Simulation summary

[r²SCAN] Fe10 La1 Y1 (#47): site moments (La) = -0.37 μB, site moments (Y) = -0.37 μB
[r2SCAN+rVV10] Au2 Bi2 Cs3 K1 (#6): electrons per atom (filled shells, Cs 5p) = 6.0, band centre from the valence band top (filled shells, Cs 5p) = -9.77 eV, electrons per atom (filled shells, K 3p) = 6.0, band centre from the valence band top (filled shells, K 3p) = -15.16 eV, electrons per atom (filled shells, Au 5d) = 9.8, band centre from the valence band top (filled shells, Au 5d) = -3.70 eV
[r2SCAN+U] Ba1 Na1 O4 U1 (#107): mean Bader charge (Na) = 0.90 e, mean Bader charge (Ba) = 1.57 e, mean Bader charge (U) = 2.77 e, mean Bader charge (O) = -1.31 e
[r2SCAN+rVV10] C13H16BNO2 (#15): mean electron effective mass = 3.50 electron masses
[r²SCAN] In1 Pd1 Pt1 Sc1 (#216): reflectance (450 nm) = 35 %, reflectance (550 nm) = 35 %, reflectance (633 nm) = 60 %, reflectance (650 nm) = 63 %
[r²SCAN] Ca2 Na3 O6 Ta1 (#12): distance to the next valence band = 0.00 eV
[r²SCAN] O1 Sr1 Te1 Zn1 (#62): theoretical least direct gap = 2.40 eV, theoretical band gap with spin-orbit coupling = 2.29 eV
[HSE06] As1 Na2 Nb1 O6 (#15): theoretical band gap = 5.00 eV
[r2SCAN+rVV10] Ca2SnS4 (Ama2): volume = 24.2 Å³ per atom
[r2SCAN+U] PrCoIrO6 (P312): volume = 12.6 Å³ per atom
[r2SCAN+U shifted to the HSE06 gap] Fe1 Mn1 O4 Si1 (#62): refractive index at 589 nm (along a) = 1.83, refractive index at 589 nm (along b) = 1.85, refractive index at 589 nm (along c) = 1.86 [experimental value: refractive index = 1.84 (olivine, at 589 nm, middle principal value)]
[r2SCAN+rVV10] AlSnS2 (C2/c): mean Bader basin volume (Al) = 5.1 Å³, mean Bader basin volume (Sn) = 30.0 Å³, mean Bader basin volume (S) = 31.2 Å³
[r²SCAN] Br4 Na6 O1 (#167): electron mass (in the ab plane) = 0.36 m_e, electron mass (along c) = 0.35 m_e
[r²SCAN] Sc2CoAgSn2 (P3m1): formation energy = -0.45 eV per atom
[r²SCAN] Ga2 Mn3 Zn2 (#12): site moments (Zn) = -0.07 μB, site moments (Ga) = -0.12 μB
[r2SCAN+rVV10 shifted to the HSE06 gap] Cd1 Mg1 Se2 (#8): refractive index at 589 nm (along a) = 2.41, refractive index at 589 nm (perpendicular to the ab plane) = 2.42, refractive index at 589 nm (along b) = 2.43